Computed values

The band of the bend of OH bonded to Si (mixed with the rock of CH3 bonded to C; the higher in wavenumber of 2 such; one mode per cell) at the reacting site after the step O-HfCl3* + tBuOH → O-HfCl2(OtBu)* + HCl (earlier: HfCl4 binds at O-H and loses Cl as HCl) on hydroxylated (101) face of α-cristobalite SiO2 with 4.9 OH nm⁻² present as single silanols (slab model with a cell area of 1.6 nm²) was studied in r2SCAN+rVV10 (remark: the product may have lower forms), where its band composition (share of the assigned motion) equals 58 %.
Within r2SCAN+rVV10, the band of the wag of GeH2 bonded to C and Si (mixed with the rock of CH3 bonded to Ge; one mode per cell) at the reacting site after the step GeH3CH3(g) → GeH2CH3* + H* (at the two atoms of one dimer (bare Si and bare Si)) on pristine Si(001)(2×1) (slab model with a cell area of 2.4 nm²) (remark: the product may have lower forms) is found to have a band composition (share of the assigned motion) of 72 %.
Within r2SCAN+rVV10, the band of the skeletal bend at C bonded to O and Ru (mixed with the antisymmetric Ru-C stretch of C bonded to O and Ru; skeletal bend at Ru bonded to six C and N; the lower in wavenumber of 2 such; one mode per cell) at the reacting site after the step Ru(chd)(CO)3 → Ru(chd)(CO)2* + CO (chd = 1,3-cyclohexadiene) on (0001)-oriented β-Si3N4 with 6.0 NH2 and 6.0 NH surface species per nm² (slab model with a cell area of 1.5 nm²) (remark: the product may have lower forms) is found to have a band composition (share of the assigned motion) of 44 %.